Simulation summary

When TiCaO3 (No. 74) is calculated with HSE06 hybrid DFT, the calculated band-gap energy is 3.76 eV. Experiment gives TiCaO3 (Pnma) a band gap of 3.4 eV (n-type).
When K2NaI3 (No. 139) is calculated with DD-r2SCANH, the calculated band-gap energy is 6.30 eV.
When SnGe (No. 186) is calculated with r2SCAN meta-GGA, the calculated band-gap energy is 0.00 eV.
When IrCoGe2 (No. 31) (uniaxially strained by -2% along [010]) is calculated with GGA-PBEsol, the calculated band-gap energy is 0.00 eV.